Relaxed structures from a DFT study of these cases:
- a Ga dangling bond (backed by three As) with added F near the interface of HfO2 on GaAs(110)
- a Ga dangling bond (backed by three As) near the interface of HfO2 on GaAs(110)

They can include metastable forms and reference structures, such as a clean host or a free molecule. Learned potentials proposed many of the starting structures, and made any amorphous part.

A periodic cell (As48FGa48H3Hf39O78), relaxed in r2SCAN:
217
Lattice="11.3358 0 0 0 12.0234 0 -0.0142 0.5917 27.5038" pbc="T T T"
As 7.037 0.118 0.017
Ga 8.181 2.286 0.117
As 1.278 0.114 0.338
As 6.865 4.388 0.28
As 1.333 4.043 0.442
Ga 2.842 2.058 0.453
Ga 8.691 10.378 0.483
Ga 8.488 6.167 0.629
Ga 2.683 10.152 0.572
As 1.317 8.077 0.737
As 7.326 8.323 0.656
Ga 2.641 6.024 0.801
Ga 5.848 0.195 2.219
As 9.807 2.186 2.199
Ga 0.013 0.236 2.412
As 4.302 2.13 2.435
Ga 5.656 4.188 2.419
As 4.315 10.249 2.385
Ga 11.302 4.096 2.454
As 4.318 6.218 2.519
Ga 5.7 8.248 2.518
As 9.94 6.148 2.565
As 9.954 10.256 2.563
Ga 11.252 8.206 2.695
Ga 8.51 2.17 4.306
As 1.421 0.224 4.44
As 7.076 0.182 4.374
Ga 2.906 2.174 4.449
As 1.452 4.167 4.414
As 7.074 4.16 4.429
Ga 2.856 10.25 4.398
Ga 2.843 6.202 4.489
Ga 8.467 6.167 4.51
As 7.099 8.208 4.519
Ga 8.492 10.233 4.513
As 1.453 8.221 4.563
As 9.916 2.197 6.344
Ga 5.674 0.19 6.387
Ga 0.016 4.19 6.398
Ga 5.665 4.185 6.444
As 4.24 10.223 6.428
Ga 0.007 0.204 6.459
As 4.256 2.183 6.486
As 4.263 6.2 6.491
As 9.923 6.195 6.477
Ga 0.001 8.208 6.534
Ga 5.657 8.22 6.494
As 9.932 10.215 6.504
Ga 8.489 2.204 8.345
As 7.095 0.18 8.388
As 1.44 4.207 8.39
Ga 2.815 10.228 8.431
As 1.389 0.197 8.5
Ga 2.826 2.181 8.482
As 7.068 4.2 8.451
Ga 2.848 6.212 8.495
Ga 8.489 6.204 8.466
As 1.424 8.201 8.522
As 7.076 8.223 8.506
Ga 8.523 10.21 8.511
As 9.938 2.229 10.324
Ga 0.031 4.218 10.362
Ga 5.613 4.19 10.442
Ga 5.662 12.211 10.371
As 4.224 2.171 10.496
As 4.245 6.223 10.524
As 9.894 6.196 10.467
Ga 0.016 8.164 10.531
Ga 5.626 8.256 10.494
As 4.181 10.24 10.452
As 9.96 10.181 10.53
Ga 11.317 12.24 10.537
Ga 8.483 2.296 12.255
As 1.486 4.166 12.324
As 7.251 12.214 12.259
As 7.006 4.21 12.441
Ga 8.359 6.227 12.387
Ga 2.651 10.262 12.404
As 7.005 8.265 12.548
Ga 8.563 10.169 12.544
Ga 2.915 2.151 12.604
Ga 2.898 6.149 12.602
As 1.416 8.142 12.566
As 1.316 12.287 12.63
Ga 5.659 12.15 13.999
Ga 11.277 4.464 14.137
As 9.982 2.33 14.202
Ga 5.212 8.276 14.283
As 4.028 10.377 14.345
As 9.657 6.241 14.412
Ga 11.166 8.181 14.444
Ga 5.679 4.16 14.523
As 4.305 2.092 14.632
As 9.799 10.21 14.704
Ga 11.132 12.244 14.667
As 4.175 6.143 14.763
H 8.922 2.453 15.268
O 1.103 4.949 15.436
O 6.372 11.505 15.681
O 6.997 4.184 15.951
O 0.381 7.955 16.324
O 0.137 0.714 16.514
Hf 8.306 5.66 16.743
F 4.774 8.706 16.744
Hf 4.425 11.854 16.735
Hf 1.489 6.136 16.869
O 8.604 7.946 17.183
O 9.075 3.871 17.302
Hf 10.249 9.07 17.343
O 5.912 1.266 17.393
O 6.488 6.343 17.438
Hf 7.373 11.751 17.371
O 3.122 1.123 17.524
O 8.564 1.4 17.542
O 2.775 10.689 17.469
Hf 6.957 2.929 17.622
O 2.903 4.768 17.564
Hf 10.434 2.388 17.691
O 5.116 3.791 17.922
O 3.008 7.24 17.912
O 9.042 10.698 17.86
Hf 4.596 5.883 18.013
O 0.178 5.385 18.071
O 5.495 10.734 18.145
Hf 1.301 12.126 18.076
O 1.104 2.42 18.23
Hf 3.203 2.966 18.402
Hf 3.651 9.123 18.415
O 0.148 10.33 18.642
O 8.688 5.988 18.734
Hf 7.405 7.623 18.918
O 10.574 7.887 19.022
O 10.789 0.884 19.107
O 5.27 7.858 19.268
O 7.332 11.929 19.46
O 7.193 3.223 19.667
O 10.416 3.415 19.69
Hf 10.509 5.899 19.655
Hf 9.336 11.665 19.725
O 2.114 8.897 19.875
O 7.65 9.358 19.861
O 1.921 0.647 20.01
O 4.371 2.112 20.049
O 4.888 5.287 19.979
O 2.252 3.737 20.052
O 3.964 10.398 20.155
Hf 6.054 10.532 20.189
Hf 0.178 9.033 20.367
Hf 0.725 2.364 20.495
O 7.26 6.853 20.804
Hf 5.538 3.472 20.941
O 8.987 1.263 21.007
Hf 8.784 3.362 20.982
O 0.665 6.409 21.007
O 10.224 10.516 21.087
Hf 3.51 0.547 21.228
O 9.406 5.265 21.234
Hf 5.258 6.875 21.239
Hf 2.263 5.167 21.546
O 3.293 7.058 21.518
O 5.479 11.956 21.526
O 10.008 7.977 21.711
Hf 3.088 9.167 21.729
O 5.263 8.906 21.809
O 0.103 1.278 22.138
O 0.88 3.693 22.115
O 7.214 4.356 22.126
O 4.093 4.252 22.213
O 1.113 8.903 22.263
O 2.865 1.841 22.547
O 7.947 11.203 22.51
O 5.938 2.279 22.621
Hf 8.186 6.31 22.564
O 3.064 11.058 22.588
Hf 9.268 9.611 22.776
O 9.31 2.974 22.904
Hf 9.565 0.825 22.962
O 5.885 6.549 23.149
Hf 0.194 7.23 23.085
O 7.732 8.362 23.283
Hf 6.333 12.273 23.323
O 1.743 5.861 23.369
O 9.984 6.031 23.619
Hf 0.891 2.411 23.762
O 10.231 11.113 23.826
Hf 4.197 3.026 23.913
Hf 5.791 8.681 23.86
O 3.545 8.831 23.936
Hf 7.589 3.228 24.032
O 7.869 1.214 24.18
O 10.255 8.567 24.221
O 5.597 10.632 24.243
O 4.622 0.972 24.439
O 7.793 5.377 24.489
Hf 3.458 11.409 24.553
O 10.692 1.435 24.685
O 3.982 5.07 24.729
O 1.753 12.453 24.696
O 2.417 3.213 24.811
O 0.167 4.22 24.92
O 5.878 3.557 24.971
Hf 5.784 5.72 25.166
O 0.908 7.26 25.18
Hf 2.028 5.251 25.283
Hf 9.807 5.11 25.393
O 0.988 9.851 25.376
Hf 0.023 11.682 25.441
O 5.681 7.662 25.527
Hf 2.588 8.54 25.666
O 8.789 3.417 25.813
Hf 10.76 8.584 26.116
O 3.453 10.322 26.311
O 3.139 6.762 26.434
O 9.749 6.791 26.595
O 10.024 10.431 26.629
H 3.878 2.638 26.799
H 6.401 8.874 26.971

A periodic cell (As48FGa48H3Hf39O78, charge +1, net moment 1 μB), relaxed in r2SCAN:
217
Lattice="11.3358 0 0 0 12.0234 0 -0.0142 0.5917 27.5038" pbc="T T T"
Ga 8.203 2.276 0.094
As 1.252 0.115 0.304
As 6.895 4.378 0.285
Ga 2.834 2.052 0.436
As 1.332 4.046 0.44
Ga 8.693 10.377 0.476
Ga 8.501 6.166 0.625
Ga 2.656 10.155 0.57
As 1.291 8.085 0.722
As 7.336 8.322 0.654
Ga 2.629 6.036 0.799
Ga 5.849 0.194 2.194
As 9.816 2.188 2.192
Ga 0.021 0.238 2.399
As 4.301 2.13 2.418
Ga 5.664 4.182 2.407
As 4.312 10.252 2.369
Ga 11.311 4.095 2.453
As 4.324 6.22 2.504
Ga 5.705 8.25 2.505
As 9.952 6.151 2.561
As 9.962 10.263 2.554
Ga 11.256 8.209 2.694
As 7.084 0.186 4.348
Ga 8.524 2.168 4.297
As 1.436 0.228 4.427
Ga 2.923 2.173 4.439
As 1.468 4.171 4.408
As 7.082 4.166 4.42
Ga 2.876 10.25 4.396
Ga 2.864 6.199 4.483
Ga 8.48 6.167 4.502
As 7.108 8.213 4.506
Ga 8.505 10.233 4.503
As 1.47 8.225 4.555
As 9.934 2.204 6.336
Ga 5.699 0.187 6.368
Ga 0.039 4.192 6.394
Ga 5.692 4.182 6.442
As 4.259 10.228 6.427
Ga 0.031 0.202 6.451
As 4.278 2.188 6.471
As 4.283 6.206 6.488
As 9.941 6.201 6.467
Ga 0.026 8.206 6.529
Ga 5.683 8.219 6.489
As 9.951 10.22 6.49
As 7.124 0.184 8.361
Ga 8.528 2.197 8.351
As 1.465 4.213 8.383
As 7.098 4.203 8.447
Ga 2.851 10.224 8.445
As 1.417 0.202 8.49
Ga 2.857 2.181 8.47
Ga 2.883 6.207 8.504
Ga 8.521 6.204 8.463
As 1.45 8.208 8.518
As 7.102 8.227 8.493
Ga 8.556 10.204 8.506
As 9.983 2.228 10.331
Ga 5.693 12.204 10.345
Ga 0.075 4.217 10.369
Ga 5.648 4.188 10.443
As 4.253 2.175 10.477
As 4.278 6.231 10.529
As 9.934 6.197 10.457
Ga 0.062 8.156 10.542
Ga 5.672 8.25 10.494
As 4.214 10.239 10.467
As 9.999 10.188 10.516
Ga 0.035 12.227 10.546
As 7.287 12.21 12.21
Ga 8.52 2.291 12.262
As 1.537 4.187 12.325
As 7.046 4.21 12.432
Ga 8.408 6.221 12.382
As 7.056 8.259 12.51
Ga 2.729 10.231 12.472
Ga 8.596 10.154 12.53
Ga 2.927 2.147 12.582
As 1.463 8.132 12.571
As 1.368 12.261 12.638
Ga 2.985 6.151 12.655
Ga 5.68 12.121 13.94
As 10.037 2.354 14.205
Ga 0.017 4.508 14.157
As 9.692 6.241 14.416
Ga 11.189 8.197 14.428
As 4.126 10.283 14.396
Ga 5.732 4.152 14.531
Ga 5.537 8.272 14.478
As 4.352 2.089 14.559
Ga 11.134 12.241 14.645
As 9.813 10.207 14.683
As 4.31 6.164 14.757
H 8.989 2.423 15.296
O 1.206 5.093 15.403
O 6.482 11.695 15.589
O 7.045 4.11 15.941
F 6.424 8.599 16.041
O 0.419 8.037 16.309
O 0.087 0.731 16.515
Hf 4.371 11.949 16.641
Hf 8.354 5.62 16.759
Hf 1.56 6.266 16.846
O 8.721 7.841 17.209
O 9.066 3.82 17.325
Hf 10.255 9.058 17.346
Hf 7.233 11.595 17.379
O 3.08 1.21 17.467
O 5.861 1.202 17.465
O 6.546 6.243 17.452
O 2.73 10.762 17.479
Hf 6.927 2.871 17.622
O 3.232 7.498 17.618
O 8.537 1.305 17.683
Hf 10.391 2.337 17.661
O 2.883 4.932 17.722
O 5.088 3.786 17.839
O 5.357 10.566 17.813
O 8.982 10.645 17.807
O 0.198 5.53 18.018
Hf 4.641 5.948 18.016
Hf 1.298 12.198 18.068
O 1.083 2.476 18.209
Hf 3.208 3.034 18.394
Hf 3.705 9.302 18.477
O 0.071 10.434 18.683
O 8.718 5.955 18.771
Hf 7.416 7.581 18.907
O 10.815 0.944 19.141
O 10.659 7.941 19.059
O 5.274 7.762 19.218
O 7.259 11.807 19.484
Hf 10.553 5.93 19.649
Hf 9.327 11.702 19.597
O 7.156 3.226 19.658
O 10.425 3.475 19.683
O 2.157 9.071 19.86
O 7.684 9.288 19.857
O 1.935 0.681 19.989
O 4.341 2.15 20.042
O 4.912 5.233 19.981
O 2.251 3.76 20.06
O 4.198 10.371 20.225
Hf 0.723 2.418 20.449
Hf 0.169 9.166 20.381
Hf 6.276 10.492 20.636
O 7.252 6.839 20.816
Hf 8.777 3.4 20.931
O 8.936 1.26 20.973
Hf 5.531 3.457 20.97
O 0.675 6.389 21.045
O 10.127 10.61 21.087
Hf 3.492 0.592 21.248
O 9.415 5.29 21.238
Hf 5.265 6.803 21.259
O 3.292 7.071 21.451
Hf 2.271 5.171 21.566
O 5.428 12.116 21.609
O 10.048 8.046 21.684
Hf 3.129 9.167 21.743
O 5.297 8.832 21.874
O 0.168 1.283 22.095
O 0.892 3.702 22.125
O 7.218 4.344 22.114
O 4.11 4.282 22.249
O 1.143 8.926 22.239
O 7.532 10.853 22.334
O 2.894 1.871 22.591
Hf 8.181 6.269 22.573
O 3.06 11.063 22.578
O 5.935 2.32 22.713
Hf 9.196 9.581 22.741
Hf 9.667 0.899 22.865
O 9.322 2.995 22.857
Hf 0.203 7.252 23.066
O 5.873 6.508 23.179
O 7.746 8.269 23.338
O 1.781 5.898 23.387
Hf 6.262 12.273 23.403
O 9.994 6.059 23.62
Hf 0.944 2.423 23.756
O 10.033 11.146 23.803
Hf 5.808 8.656 23.911
O 3.538 8.813 23.938
Hf 4.224 3.046 23.966
Hf 7.593 3.185 24.004
O 7.911 1.138 24.052
O 10.255 8.604 24.186
O 5.538 10.606 24.307
O 4.596 0.963 24.496
O 7.813 5.327 24.478
O 10.709 1.454 24.621
Hf 3.416 11.396 24.564
O 1.719 12.45 24.678
O 2.426 3.219 24.848
O 4.006 5.051 24.789
O 0.182 4.229 24.905
O 5.92 3.538 25.021
Hf 5.819 5.691 25.189
O 0.884 7.28 25.175
Hf 2.033 5.258 25.291
O 0.961 9.878 25.336
Hf 9.812 5.094 25.377
Hf 11.3 11.676 25.398
O 5.693 7.628 25.565
Hf 2.557 8.542 25.658
O 8.812 3.376 25.789
Hf 10.733 8.579 26.086
O 3.418 10.317 26.316
O 3.115 6.778 26.43
O 9.738 6.787 26.573
O 10.008 10.436 26.608
H 3.889 2.623 26.801
H 6.41 8.875 26.97
As 7.033 0.709 27.5

A periodic cell (As48FGa48H3Hf39O78, charge +2), relaxed in r2SCAN:
217
Lattice="11.3358 0 0 0 12.0234 0 -0.0142 0.5917 27.5038" pbc="T T T"
As 7.038 0.13 0.005
Ga 8.178 2.296 0.066
As 1.259 0.138 0.302
As 6.886 4.406 0.278
Ga 2.851 2.063 0.441
As 1.366 4.061 0.472
Ga 8.689 10.399 0.484
Ga 8.509 6.174 0.637
Ga 2.659 10.173 0.568
As 1.288 8.113 0.735
As 7.343 8.331 0.655
Ga 2.636 6.068 0.811
Ga 5.868 0.204 2.207
As 9.829 2.206 2.185
Ga 0.041 0.254 2.404
As 4.324 2.144 2.426
Ga 5.686 4.196 2.413
As 4.33 10.265 2.368
Ga 0 4.1 2.466
As 4.346 6.241 2.515
Ga 5.732 8.263 2.517
As 9.976 6.162 2.569
As 9.979 10.28 2.561
Ga 11.277 8.222 2.712
Ga 8.563 2.174 4.296
As 1.47 0.238 4.434
As 7.121 0.197 4.354
As 1.504 4.182 4.424
As 7.113 4.178 4.431
Ga 2.915 10.253 4.401
Ga 2.962 2.18 4.451
Ga 2.906 6.205 4.501
Ga 8.52 6.171 4.511
As 7.145 8.224 4.52
Ga 8.544 10.238 4.52
As 1.504 8.235 4.571
As 9.985 2.21 6.333
Ga 5.756 0.183 6.384
Ga 0.096 4.192 6.417
As 4.312 10.229 6.431
Ga 0.085 0.2 6.466
As 4.331 2.19 6.481
Ga 5.752 4.177 6.472
As 4.337 6.21 6.511
As 9.99 6.202 6.474
Ga 5.743 8.215 6.517
As 10.002 10.222 6.501
Ga 0.08 8.198 6.554
Ga 8.608 2.184 8.36
As 1.535 4.21 8.406
Ga 2.915 10.206 8.449
As 7.195 12.202 8.369
As 1.484 0.197 8.502
Ga 2.926 2.171 8.486
As 7.167 4.197 8.482
Ga 2.96 6.191 8.542
Ga 8.598 6.191 8.481
As 1.512 8.198 8.542
As 7.17 8.217 8.527
Ga 8.629 10.189 8.53
As 10.088 2.213 10.321
Ga 0.192 4.197 10.424
Ga 5.763 12.178 10.355
As 4.33 2.156 10.488
Ga 5.728 4.159 10.495
As 10.023 6.175 10.467
Ga 5.745 8.233 10.538
As 4.288 10.223 10.46
As 10.095 10.169 10.526
As 4.356 6.214 10.577
Ga 0.165 8.123 10.597
Ga 0.137 12.203 10.582
Ga 8.61 2.239 12.229
As 7.362 12.183 12.189
As 1.646 4.15 12.402
Ga 8.48 6.197 12.371
As 7.14 4.164 12.481
Ga 8.694 10.144 12.542
Ga 2.864 10.201 12.489
Ga 3.045 2.094 12.612
As 1.59 8.102 12.625
As 7.148 8.254 12.551
Ga 3.119 6.103 12.746
As 1.472 12.221 12.683
Ga 5.98 12.029 14.107
As 10.073 2.316 14.166
Ga 0.043 4.464 14.196
As 9.754 6.242 14.374
Ga 11.259 8.176 14.44
As 4.286 10.263 14.405
As 4.516 1.972 14.575
Ga 5.702 8.285 14.59
Ga 5.914 4.014 14.658
As 9.91 10.186 14.667
Ga 11.18 12.244 14.672
As 4.542 6.1 14.841
H 9.018 2.331 15.251
O 1.211 5.076 15.438
O 7.027 11.578 15.555
O 7.204 3.84 16.148
F 6.636 8.933 16.216
O 0.401 8.031 16.343
O 0.073 0.784 16.528
Hf 4.141 11.926 16.631
Hf 8.449 5.504 16.706
O 9.806 4.121 16.882
Hf 1.536 6.269 16.88
O 8.739 7.742 17.166
O 6.515 6.186 17.342
Hf 10.218 9.046 17.349
Hf 6.999 10.867 17.347
O 5.781 0.846 17.385
O 2.53 10.731 17.444
O 2.962 1.211 17.471
O 3.185 7.459 17.504
Hf 10.466 2.451 17.614
O 5.021 10.375 17.633
Hf 6.734 2.541 17.717
O 2.863 4.894 17.698
O 5.024 3.664 17.802
O 8.987 10.674 17.763
Hf 4.613 5.877 17.948
O 8.635 1.637 17.959
Hf 1.19 12.183 18.127
O 1.075 2.547 18.264
O 0.359 5.673 18.258
Hf 3.132 3.029 18.434
Hf 3.494 9.234 18.436
O 0.049 10.425 18.646
O 8.674 5.79 18.718
Hf 7.31 7.441 18.769
O 10.463 8.003 19.131
O 10.845 0.988 19.204
O 5.131 7.594 19.152
O 7.133 9.355 19.167
O 7.13 11.796 19.347
Hf 9.172 11.933 19.455
O 7.04 3.169 19.671
O 10.375 3.551 19.695
Hf 10.482 5.997 19.711
O 2.022 9.046 19.867
O 1.904 0.709 20.007
O 4.292 2.14 20.036
O 4.908 5.175 19.951
O 2.222 3.789 20.112
O 4.119 10.323 20.159
Hf 0.025 9.263 20.395
Hf 0.661 2.468 20.458
Hf 6.166 10.484 20.583
O 7.224 7.001 20.778
Hf 8.691 3.448 20.886
O 8.817 1.321 20.978
Hf 5.457 3.456 20.993
O 9.897 10.67 20.971
O 0.581 6.421 21.136
Hf 5.205 6.787 21.185
Hf 3.42 0.637 21.271
O 9.318 5.342 21.257
O 3.243 7.08 21.43
O 5.366 12.126 21.538
Hf 2.196 5.202 21.6
O 9.968 8.119 21.707
Hf 3.049 9.174 21.713
O 5.238 8.837 21.818
O 0.124 1.316 22.095
O 7.129 4.385 22.078
O 0.821 3.742 22.158
O 1.051 9 22.236
O 4.047 4.314 22.27
O 7.415 10.791 22.26
O 2.834 1.917 22.613
Hf 8.107 6.327 22.569
O 3.023 11.075 22.558
O 5.872 2.326 22.724
Hf 9.625 0.955 22.834
O 9.252 3.041 22.825
Hf 9.13 9.64 22.752
O 5.832 6.539 23.14
Hf 0.151 7.31 23.087
Hf 6.2 12.279 23.347
O 1.739 5.956 23.422
O 7.699 8.309 23.359
O 9.928 6.126 23.621
Hf 0.897 2.459 23.77
O 9.995 11.196 23.768
Hf 5.746 8.675 23.862
O 3.473 8.83 23.909
O 7.852 1.138 24.006
Hf 4.167 3.074 23.985
Hf 7.533 3.198 23.982
O 10.193 8.661 24.215
O 5.476 10.626 24.269
O 4.551 0.971 24.472
O 7.755 5.346 24.451
Hf 3.368 11.409 24.549
O 10.655 1.493 24.617
O 1.674 12.478 24.666
O 3.956 5.079 24.799
O 2.372 3.249 24.878
O 0.128 4.278 24.927
O 5.874 3.57 25.017
Hf 5.772 5.728 25.159
O 0.837 7.327 25.198
Hf 1.987 5.29 25.311
O 0.931 9.916 25.342
Hf 9.745 5.13 25.355
Hf 11.257 11.709 25.38
O 5.635 7.665 25.532
Hf 2.528 8.568 25.65
O 8.754 3.392 25.76
Hf 10.703 8.611 26.095
O 3.398 10.336 26.307
O 3.081 6.811 26.436
O 9.716 6.802 26.577
O 9.988 10.485 26.612
H 3.903 2.633 26.803
H 6.414 8.859 26.972

A periodic cell (As48FGa48H3Hf39O78), relaxed in r2SCAN:
217
Lattice="11.3358 0 0 0 12.0234 0 -0.0142 0.5917 27.5038" pbc="T T T"
As 7.049 0.146 0.007
Ga 8.207 2.31 0.099
As 1.253 0.135 0.309
As 6.897 4.411 0.292
Ga 2.841 2.072 0.443
As 1.338 4.065 0.446
Ga 8.693 10.408 0.48
Ga 8.514 6.19 0.633
Ga 2.652 10.177 0.586
As 1.274 8.115 0.721
As 7.345 8.344 0.651
Ga 2.617 6.07 0.808
Ga 5.852 0.205 2.213
As 9.82 2.196 2.198
Ga 0.022 0.248 2.407
As 4.308 2.136 2.426
Ga 5.665 4.195 2.419
As 4.318 10.257 2.375
Ga 11.322 4.098 2.466
As 4.322 6.228 2.507
Ga 5.709 8.255 2.504
As 9.964 6.153 2.567
As 9.964 10.269 2.557
Ga 11.258 8.219 2.707
Ga 8.525 2.164 4.304
As 1.444 0.216 4.432
As 7.09 0.175 4.369
As 1.477 4.156 4.423
As 7.087 4.154 4.43
Ga 2.882 10.243 4.406
Ga 2.932 2.164 4.455
Ga 2.867 6.192 4.495
Ga 8.486 6.157 4.505
As 7.118 8.2 4.499
Ga 8.508 10.228 4.508
As 1.477 8.214 4.564
As 9.939 2.174 6.34
Ga 5.708 0.165 6.398
Ga 0.044 4.164 6.411
As 4.273 10.199 6.432
Ga 0.034 0.183 6.455
As 4.292 2.159 6.488
Ga 5.699 4.162 6.458
As 4.295 6.174 6.494
As 9.952 6.17 6.468
Ga 0.03 8.184 6.54
Ga 5.69 8.195 6.478
As 9.96 10.192 6.493
Ga 8.532 2.163 8.355
As 1.477 4.165 8.402
Ga 2.85 10.192 8.438
As 7.131 12.165 8.404
Ga 2.866 2.144 8.483
As 7.106 4.16 8.471
Ga 2.886 6.167 8.505
Ga 8.533 6.162 8.464
As 1.467 8.159 8.524
As 7.118 8.181 8.476
Ga 8.564 10.17 8.505
As 1.43 12.184 8.491
As 10.002 2.165 10.322
Ga 0.102 4.154 10.399
Ga 5.654 8.207 10.442
Ga 5.69 12.157 10.389
As 4.257 2.122 10.504
Ga 5.644 4.143 10.467
As 9.964 6.133 10.454
As 4.275 6.175 10.541
As 10.038 10.122 10.504
As 4.212 10.189 10.461
Ga 0.053 12.181 10.547
Ga 0.091 8.101 10.554
Ga 8.53 2.212 12.233
Ga 8.4 6.164 12.335
As 7.288 12.136 12.266
As 1.534 4.104 12.392
As 7.073 8.204 12.428
As 7.069 4.128 12.455
Ga 8.619 10.11 12.479
Ga 2.758 10.187 12.479
Ga 2.962 2.07 12.62
As 1.482 8.077 12.611
Ga 2.982 6.071 12.67
As 1.381 12.196 12.656
Ga 5.813 11.976 14.108
As 9.996 2.29 14.182
Ga 11.285 4.451 14.193
Ga 5.469 8.174 14.28
As 9.657 6.252 14.377
Ga 11.18 8.187 14.449
As 4.139 10.202 14.422
As 4.411 1.943 14.613
Ga 5.79 3.98 14.575
As 9.79 10.19 14.682
Ga 11.144 12.23 14.654
As 4.374 6.041 14.776
H 8.934 2.29 15.258
O 1.109 5.013 15.463
F 6.541 8.678 15.847
O 6.547 11.495 15.828
O 7.148 3.828 16.091
O 0.391 8.004 16.326
O 0.132 0.765 16.508
Hf 8.377 5.385 16.608
Hf 4.446 11.87 16.743
Hf 1.601 6.238 16.829
O 9.748 4.067 16.898
Hf 7.243 10.161 17.132
O 8.517 8.342 17.294
O 6.552 6.221 17.371
Hf 10.355 9.188 17.369
O 3.066 1.168 17.471
O 2.717 10.732 17.509
O 5.663 1.135 17.601
Hf 10.553 2.424 17.597
O 2.924 4.863 17.647
O 3.219 7.452 17.556
O 9.069 10.844 17.736
Hf 6.806 2.613 17.78
O 5.246 10.249 17.75
O 5.107 3.79 17.889
O 8.696 1.696 18.027
Hf 4.648 5.882 17.998
Hf 1.323 12.208 18.089
O 1.161 2.544 18.228
O 0.46 5.657 18.243
Hf 3.247 2.992 18.409
O 8.818 5.982 18.526
Hf 3.588 9.22 18.488
O 0.189 10.409 18.577
Hf 7.365 7.433 18.842
O 10.561 8.035 19.073
O 10.915 0.995 19.177
O 5.191 7.623 19.197
O 7.225 9.369 19.258
Hf 9.11 12.048 19.414
O 7.14 11.885 19.481
O 7.117 3.279 19.726
O 10.446 3.59 19.695
Hf 10.566 6.02 19.659
O 2.088 9.061 19.901
O 1.966 0.722 20.003
O 4.908 5.218 20.019
O 4.36 2.164 20.09
O 2.293 3.782 20.083
O 4.142 10.398 20.208
Hf 0.722 2.47 20.428
Hf 0.077 9.294 20.387
Hf 6.203 10.567 20.575
O 7.261 6.981 20.814
Hf 8.776 3.488 20.927
O 9.944 10.694 20.911
O 8.888 1.394 21.01
Hf 5.511 3.486 21.037
O 0.635 6.424 21.111
O 9.334 5.412 21.18
Hf 5.232 6.833 21.233
Hf 3.463 0.644 21.295
O 3.273 7.106 21.465
Hf 2.256 5.2 21.577
O 5.384 12.148 21.632
O 10.028 8.146 21.668
Hf 3.09 9.211 21.745
O 5.263 8.864 21.85
O 0.182 1.337 22.09
O 0.886 3.753 22.136
O 7.204 4.403 22.139
O 1.084 9.021 22.241
O 4.086 4.316 22.308
O 7.463 10.829 22.292
O 2.884 1.923 22.648
Hf 8.151 6.341 22.594
O 3.035 11.099 22.599
Hf 9.18 9.676 22.709
Hf 9.686 0.987 22.846
O 5.93 2.351 22.76
O 9.334 3.094 22.869
Hf 0.195 7.318 23.062
O 5.88 6.554 23.166
O 7.747 8.331 23.337
O 1.785 5.962 23.404
Hf 6.259 12.296 23.402
O 9.976 6.121 23.595
O 10.05 11.213 23.745
Hf 0.952 2.481 23.76
Hf 5.798 8.699 23.879
O 3.515 8.855 23.936
O 7.92 1.172 24.026
Hf 4.219 3.083 24.022
Hf 7.591 3.224 24.008
O 10.226 8.67 24.178
O 5.528 10.641 24.315
O 4.603 0.99 24.517
O 7.808 5.38 24.49
O 10.713 1.51 24.619
Hf 3.413 11.43 24.58
O 1.721 12.494 24.696
O 4.006 5.091 24.829
O 2.414 3.27 24.884
O 0.176 4.288 24.895
O 5.931 3.589 25.044
Hf 5.821 5.742 25.197
O 0.861 7.336 25.176
Hf 2.025 5.311 25.3
O 0.95 9.928 25.335
Hf 9.802 5.141 25.359
Hf 11.298 11.727 25.391
O 5.681 7.682 25.544
Hf 2.541 8.586 25.661
O 8.812 3.418 25.789
Hf 10.712 8.628 26.069
O 3.413 10.348 26.326
O 3.097 6.827 26.436
O 9.733 6.823 26.564
O 9.995 10.495 26.587
H 3.896 2.634 26.803
H 6.428 8.881 26.96
